Simulation summary

Task: estimate the r2SCAN+rVV10 shifted to the HSE06 gap result for TlC6OF5 (P-1).
Answer: refractive index at 589 nm (at 46° from a) 1.60, refractive index at 589 nm (at 47° from a) 1.92 and refractive index at 589 nm (at 30° from b) 1.99

Task: estimate the r2SCAN shifted to the HSE06 gap with spin–orbit coupling result for TlPbSeI (R3m).
Answer: refractive index at 589 nm (across c) 3.78 and refractive index at 589 nm (along c) 3.92

Q: What does r2SCAN shifted to the HSE06 gap give for C40 moly disilicide?
A: The refractive index at 589 nm (across c) is 6.54 and the refractive index at 589 nm (along c) is 5.39.
In experiments on MoSi2 (C11b, I4/mmm), the refractive index is 4.781 (single crystal, at 619.9 nm, along c, ellipsometry). In experiments on MoSi2 (I4/mmm), the refractive index is 4.752 (in the basal plane).

Task: estimate the r2SCAN shifted to the HSE06 gap result for Ba3Tb2O5Cl2 (I4/mmm).
Answer: refractive index at 589 nm (across c) 1.90 and refractive index at 589 nm (along c) 1.91